{"compound": "intermediate in the aqueous oxidation of the Si-H bond of SiH-H on an edge of a ten-atom cage cut from silicon and capped with H, as on a (100) face (a cluster model of silicon) by H2O2 with F⁻", "system": "3 further explicit waters, etchant at 1 mol/L, its parts already together, multistep oxidation; at this point: adduct", "method": "B3LYP-D4/C-PCM", "length of the Si–H bond to the leaving group [Å]": 1.498, "interatomic distance between Si and O in the new bond [Å]": 1.925, "angle of the new bond relative to the bond to the leaving group [deg]": 81}
{"compound": "the second transition state in the aqueous cleavage of the Si-H bond of Si(OH)-H on an edge of a ten-atom cage cut from silicon and capped with H, as on a (100) face (a cluster model of silicon) by OH⁻ with N(CH3)4⁺", "system": "3 further explicit waters, etchant at 1 mol/L, its parts already together, associative path; at this point: Si-H breaks and H transfer", "method": "B3LYP-D4/C-PCM", "length of the Si–H bond to the leaving group [Å]": 2.556, "magnitude of the imaginary vibrational frequency [cm⁻¹]": 165}
{"compound": "the second transition state in the aqueous oxidation of the Si-H bond of SiH(GeH3)(OH)-H (a cluster model of SiGe) by HO2⁻", "system": "3 further explicit waters, etchant at 1 mol/L, multistep oxidation; at this point: H-O forms, Si-H breaks, O-O breaks and H transfer", "method": "B3LYP-D4/C-PCM", "length of the Si–H bond to the leaving group [Å]": 1.622, "magnitude of the imaginary vibrational frequency [cm⁻¹]": 646}